Simulation summary

Calculations on the reaction N-H* + Ru(EtCp)(dmpd) → N-Ru(dmpd)* + EtCpH (Ru(EtCp)(dmpd) = (2,4-dimethylpentadienyl)(ethylcyclopentadienyl)ruthenium) at a full inhibitor layer of butanal (bound by butanal → C4H8O*; 0.9 per nm²) on amorphous Si3N4 with 4.3 NH2 and 4.3 NH per nm² (1.16 nm² cell, gas at 10 Pa) with transition-state theory on HSE06-D3(BJ)//r²SCAN+rVV10 (remark: not checked against measurements; crowded by its periodic images; its edge-sharing tetrahedra may be unusually reactive; one patch of a glass that a learned potential made; the product can fall back, so it assumes a further step that takes 1 s; the slab has a lower form; with estimated vibrations) yield a log10 of the net rate per site in s⁻¹, ignoring competing reactions (150 °C) of -21.6, a log10 of the net rate per site in s⁻¹, ignoring competing reactions (250 °C) of -17.9 and a log10 of the net rate per site in s⁻¹, ignoring competing reactions (350 °C) of -15.0.
With transition-state theory on HSE06-D3(BJ)//r²SCAN+rVV10, we obtain for the reaction [C6H5N]H* + Hf(NEtMe)4 → [C6H5N]Hf(NEtMe)3* + HNEtMe (Hf(NEtMe)4 = tetrakis(ethylmethylamido)hafnium) at a full inhibitor layer of aniline (bound by aniline + OH* → C6H6N* + H2O; 4.2 per nm²), less one molecule per cell, on amorphous HfO2 with 6.7 OH per 100 Å² of surface (1.19 nm² cell, gas at 10 Pa) (remark: not checked against measurements; crowded by its periodic images; one patch of a glass that a learned potential made; with estimated vibrations) a log10 of the net rate per site in s⁻¹, ignoring competing reactions (150 °C) of -5.5, a log10 of the net rate per site in s⁻¹, ignoring competing reactions (250 °C) of -5.2 and a log10 of the net rate per site in s⁻¹, ignoring competing reactions (350 °C) of -5.0.
Calculations on the reaction Ru(chd)(CO)3 → Ru(chd)(CO)2* + CO (Ru(chd)(CO)3 = tricarbonyl(1,3-cyclohexadiene)ruthenium) at a full inhibitor layer of bis(dimethylamino)dimethylsilane (bound by SiMe2(NMe2)2 + H* → SiC4H12N* + C2H7N; 2.1 per nm²), less one molecule per cell, on amorphous SiO2 with 4.1 OH per 100 Å² of surface (1.45 nm² cell, gas at 10 Pa) with transition-state theory on r²SCAN+rVV10 (remark: not checked against measurements; one patch of a glass that a learned potential made; the reference layer relaxed to a lower form; the slab has a lower form; with estimated vibrations) yield a log10 of the net rate per site in s⁻¹, ignoring competing reactions (150 °C) of -12.0, a log10 of the net rate per site in s⁻¹, ignoring competing reactions (250 °C) of -9.7 and a log10 of the net rate per site in s⁻¹, ignoring competing reactions (350 °C) of -8.1.
With transition-state theory on optB88-vdW//r²SCAN+rVV10, we obtain for the reaction Mo(cht)(CO)3 → C10H7MoO3* + H* (by C-H scission, with the H going to the surface's N; Mo(cht)(CO)3 = tricarbonyl(cycloheptatriene)molybdenum) on bare TiN(100) (1.16 nm² cell, gas at 10 Pa) (remark: r2SCAN+rVV10 missed its lab check on sticking probabilities; the adsorbed molecule has a nearly broken bond; the product can fall back, so it assumes a further step that takes 1 s; with estimated vibrations) a log10 of the net rate per site in s⁻¹, ignoring competing reactions (150 °C) of -18.2, a log10 of the net rate per site in s⁻¹, ignoring competing reactions (250 °C) of -14.7, a log10 of the net rate per site in s⁻¹, ignoring competing reactions (350 °C) of -12.3 and a log10 of the net rate per site in s⁻¹, ignoring competing reactions (450 °C) of -11.5.
Calculations on the reaction MoCl5 → MoCl4* + Cl* at a full inhibitor layer of ethanol (bound by EtOH + OH* → C2H5O* + H2O; 5.4 per nm²) on amorphous Al2O3 with 7.2 OH per 100 Å² of surface (1.11 nm² cell, gas at 10 Pa) with transition-state theory on r²SCAN+rVV10 (remark: not checked against measurements; from a constrained structure, not a true saddle; one patch of a glass that a learned potential made; the product can fall back, so it assumes a further step that takes 1 s; the slab has a lower form; the top may be a constrained point on the way into the layer; with estimated vibrations) yield a log10 of the net rate per site in s⁻¹, ignoring competing reactions (250 °C) of -16.4, a log10 of the net rate per site in s⁻¹, ignoring competing reactions (400 °C) of -15.8 and a log10 of the net rate per site in s⁻¹, ignoring competing reactions (550 °C) of -15.4.
With transition-state theory on optB88-vdW//r²SCAN+rVV10, we obtain for the reaction HfCp(NMe2)3 → C11H22HfN3* + H* (by C-H scission; HfCp(NMe2)3 = (cyclopentadienyl)tris(dimethylamido)hafnium) at a full inhibitor layer of N,N-dimethylaniline (bound by PhNMe2 → C8H10N* + ½ H2; 2.0 per nm²) on clean W(110) (1.48 nm² cell, gas at 10 Pa) (remark: not checked against measurements; a product has no bond to the surface, and might desorb; assumes that the H is carried off; with estimated vibrations) a log10 of the net rate per site in s⁻¹, ignoring competing reactions (150 °C) of -13.4, a log10 of the net rate per site in s⁻¹, ignoring competing reactions (250 °C) of -12.2 and a log10 of the net rate per site in s⁻¹, ignoring competing reactions (350 °C) of -11.4.
With transition-state theory on rev-vdW-DF2//r²SCAN+rVV10, we obtain for the reaction RuO4 → RuO3* + O* at a full inhibitor layer of iodoethane (bound by EtI → C2H4* + I* + ½ H2; 2.5 per nm²), less one molecule per cell, on clean Ru(0001) (1.57 nm² cell, gas at 10 Pa) (remark: not checked against measurements; its electronic state is in doubt; with estimated vibrations) a log10 of the net rate per site in s⁻¹, ignoring competing reactions (150 °C) of 4.3, a log10 of the net rate per site in s⁻¹, ignoring competing reactions (250 °C) of 4.3 and a log10 of the net rate per site in s⁻¹, ignoring competing reactions (350 °C) of 4.2.
With transition-state theory on optB88-vdW//r²SCAN+rVV10, we obtain for the reaction [C2H5S]* + Hf(NMe2)4 → NMe2* + [C2H5S]Hf(NMe2)3 (Hf(NMe2)4 = tetrakis(dimethylamido)hafnium) at a full inhibitor layer of ethanethiol (bound by EtSH → C2H5S* + ½ H2; 6.1 per nm²), less one molecule per cell, on bare Cu(111) (1.48 nm² cell, gas at 10 Pa) (remark: not checked against measurements; from a constrained structure, not a true saddle; with estimated vibrations) a log10 of the net rate per site in s⁻¹, ignoring competing reactions (150 °C) of -20.1, a log10 of the net rate per site in s⁻¹, ignoring competing reactions (250 °C) of -17.3 and a log10 of the net rate per site in s⁻¹, ignoring competing reactions (350 °C) of -15.3.